Simulation summary

Compound, Case, Theory, Remark, Binding energy Eb of the tungsten 4f7/2 level with respect to the Fermi energy after calibration to one experimental line [eV], W 4f7/2 chemical shift referenced to the substrate's own W 4f7/2 line [eV]
bare W(110), "surface W atom (bonded to 10 W, and to 2 C of the adsorbate; level with the adsorbate-free surface's top heavy atom; one of 2 alike) beside intact adsorbed 3-hexyne, coverage 0.88 per nm²", RPBE ΔSCF on r2SCAN+rVV10 geometries, "its lab check passed, but had no case like this", 31.36, -0.04